Computed values

Formula & Space group & Functional & Volume [Å³ per atom] \\
\hline
tetragonal MgScZr$_2$ & P4mm & LDA & 22 \\